Simulation summary

Calculations on the band of the torsion of OH bonded to Si (mixed with the bend of OH bonded to Si; one mode per cell) at the reacting site after the step O-HfI3* + NH3 → O-HfI2(NH2)* + HI (earlier: HfI4 binds at O-H and loses I as HI) on α-cristobalite SiO2(101) with 4.9 single silanols per nm² (1.6 nm² cell) with rev-vdW-DF2 (remark: not checked against measurements; the product may have lower forms) yield a per-cell infrared absorption intensity for light polarized normal to the surface of 0.5 km/mol.
Calculations on the band of the bend of CH bonded to two C, Ir and Pt (mixed with the bend of CH bonded to two C and Pt; C-C stretch of CH bonded to two C and Pt; the 2nd highest in wavenumber of 4 such; one mode per cell) at the reacting site after the step Pt(MeCp)Me3 → C9H15Pt* + H* (Pt(MeCp)Me3 dissociates at a C-H bond of the ring's methyl) on Ir(111), with a quarter layer of O in fcc hollows (2×2) (1.0 nm² cell) with r2SCAN+rVV10 (remark: not checked against measurements; the product may have lower forms) yield a per-cell infrared absorption intensity for light polarized normal to the surface of 0.1 km/mol.
With rev-vdW-DF2, we obtain for the band of the Si-O stretch of O bonded to Hf and Si (one mode per cell) at the reacting site after the step O-H* + Hf(NMe2)4 → O-Hf(NMe2)3* + HNMe2 on β-Si₃N₄(0001) functionalized with OH at 6.0/nm² and NH at 6.0/nm² (slab model with a cell area of 1.5 nm²) (remark: not checked against measurements; the product may have lower forms) a per-cell infrared absorption intensity for light polarized normal to the surface of 110 km/mol.
Calculations on the band of the umbrella of GeH3 bonded to Ge (2 modes per cell) at the reacting site after the step Ge2H6(g) → GeH3* + GeH3* (at two bonded surface atoms (bare Ge and bare Ge)) on otherwise H-covered Si(110) (1.3 nm² cell) with r2SCAN+rVV10 (remark: not checked against measurements; the product may have lower forms) yield a per-cell infrared absorption intensity for light polarized normal to the surface of 140 km/mol.
With PBEsol, we obtain for the band of the bend of OH bonded to Ge (mixed with the antisymmetric N-C stretch of CH3 bonded to N; rock of CH3 bonded to N; one mode per cell) at the reacting site after the step O-H* + Hf(NMe2)4 → O-Hf(NMe2)3* + HNMe2 on Ge(100)-2×1 saturated with one OH and one H per dimer (OH groups aligned on one side of the row) (slab model with a cell area of 1.3 nm²) (remark: not checked against measurements; another conformer than in r2SCAN+rVV10; the product may have lower forms; rough, from few k-points) an in-plane infrared intensity Ix + Iy per cell of 50 km/mol.
With PBEsol, we obtain for the band of the C-O stretch of O bonded to C and W (one mode per cell) at the reacting site after the step Mo(CO)6 → Mo(CO)5* + CO* on clean (110) surface of tungsten (slab model with a cell area of 1.1 nm²) (remark: not checked against measurements; the product may have lower forms) a per-cell infrared absorption intensity for light polarized normal to the surface of 4.1 km/mol.
Calculations on the band of the bend of CH bonded to two C and Pt (mixed with the C-C stretch of CH bonded to two C and Pt; rock of CH3 bonded to C; the 4th highest in wavenumber of 7 such; one mode per cell) at the reacting site after the step Pt(MeCp)Me3 → Pt(MeCp)Me2* + Me* on Ru(0001) with hcp-site O at one-quarter-monolayer coverage in a (2×2) arrangement (slab model with a cell area of 1.0 nm²) with r2SCAN+rVV10 (remark: not checked against measurements; the product may have lower forms) yield a per-cell infrared absorption intensity for light polarized normal to the surface of 0.6 km/mol.
Calculations on the band of the symmetric C-H stretch of CH3 bonded to Si (3 modes per cell) at the reacting site after the step SiMe3(NMe2) → SiMe3* + NMe2* on clean (111) surface of gold (slab model with a cell area of 1.2 nm²) with r2SCAN+rVV10 (remark: not checked against measurements; the real surface's full reconstruction is left out; the product may have lower forms) yield a per-cell infrared absorption intensity for light polarized normal to the surface of 24 km/mol.
With r2SCAN+rVV10, we obtain for the band of the rock of CH3 bonded to Mo and Si (mixed with the rock of CH3 bonded to Si; the highest in wavenumber of 3 such; one mode per cell) at the reacting site after the step SiMe3(NMe2) → SiMe3* + NMe2* on bare Mo(110) (1.1 nm² cell) (remark: not checked against measurements; the product may have lower forms) a per-cell infrared absorption intensity for light polarized normal to the surface of 23 km/mol.
With PBEsol, we obtain for the band of the Hf-O stretch of OH bonded to Hf and In (one mode per cell) at the reacting site before the step O-HfCl3* + H2O → O-HfCl2(OH)* + HCl (earlier: HfCl4 binds at O-H and loses Cl as HCl) on amorphous InGaZnO4 with 6.9 OH per nm² (1.2 nm² cell) (remark: not checked against measurements; one small patch, and a learned potential made the glass; other bonds also changed, which the equation doesn't show) a per-cell infrared absorption intensity for light polarized normal to the surface of 6.7 km/mol.
Calculations on the band of the O-H stretch of hydrogen-bonded OH bonded to two Hf (one mode per cell) at the reacting site before the step O-H* + O-HfCl3* → (O)2HfCl2* + HCl (earlier: HfCl4 binds at O-H and loses Cl as HCl) on amorphous HfO2 with 6.7 OH per nm² (1.2 nm² cell) with rev-vdW-DF2 (remark: not checked against measurements; one small patch, and a learned potential made the glass) yield a per-cell infrared absorption intensity for light polarized normal to the surface of 260 km/mol.